Calculated properties

Compound & Space group & System & Method & Remark & N(E) within ~0.4 eV of E$_F$ [states/eV per atom] \\
\hline
Mg$_2$Rh$_5$GaB$_2$ & P4/mbm, tetragonal & point defect Pb$_{\mathrm{Ga}}$, 1 out of 4 & r2SCAN meta-GGA & - & 0.254 \\
Sc$_2$S & P6$_3$mc, hexagonal & - & GAM & - & 0.981 \\
Ca$_4$Ag$_2$AuBi & R$\bar{3}$m, rhombohedral & - & r2SCAN+D3(BJ) & - & 0.497 \\
PtNiCu$_2$Al$_6$ & Cm, monoclinic & point defect Ir$_{\mathrm{Pt}}$, 1 out of 4 & r2SCAN meta-GGA & - & 0.210 \\
CaZnGe & P$\bar{6}$m2, hexagonal & neutral point defect V$_{\mathrm{Zn}}$ (site 1 of 2), supercell size: 36 atoms & DFT-LDA & doubtful: the average over energy may be far from the value at the Fermi level itself, and can even change the other way & 0.341 \\
IrRh$_2$Al$_3$ & P4/mmm, tetragonal & neutral point defect Ir$_{\mathrm{Al}}$ (next to 8 Rh), supercell size: 24 atoms & r2SCAN meta-GGA & - & 0.389 \\
InSn & P$\bar{6}$m2, hexagonal & point defect Ga$_{\mathrm{In}}$, 1 out of 18 & GGA-PBEsol & doubtful & 0.489 \\
Sc$_6$In$_2$O & Fm$\bar{3}$m, cubic & neutral point defect In$_{\mathrm{i}}$, supercell size: 36 atoms & GGA-PBEsol & - & 0.998 \\